Calculated properties

Q: What does HSE06 on r²SCAN geometries give for an O atom (bonded to 1 In, 1 Ga and 1 Zn at 1.82 to 2.06 Å) in non-crystalline InGaZnO<sub>4</sub> (no defects, quench #1) (remark: such values missed their lab check; a learned potential made the glass)?
A: The ¹⁷O quadrupole coupling C_Q (eQV_zz/h) is -4.75 MHz.